Calculated properties

At the CCSD(T) embedded in RPA+ level, diffusion of interstitial Zn in carborundum (4H, q = +2) (remark: this method missed its lab check) shows a migration barrier in the (0 0 1) plane of 1.52 eV. At the r2SCAN meta-GGA level, the (010) MgHgS2 surface (Cm, No. 8) (top layer MgHgS2, then MgHgS2) shows an isotropic surface stress f (tensile positive) of 0.1 N/m. At the HSE06 hybrid DFT level, a random alloy of Ba2Sn0.222Zr0.778O4 (I4/mmm, No. 139) shows a calculated bandgap of 4.95 eV. According to r2SCAN meta-GGA, the (10-11) surface of Ni3Cu (R-3m) (ending in Cu over Ni and, on the other side, ending in Ni over Ni and Ni) has an average surface energy of the two slab faces of 2.22 J/m^2 and an average tensile surface stress (τ11 + τ22)/2 of 1.6 N/m.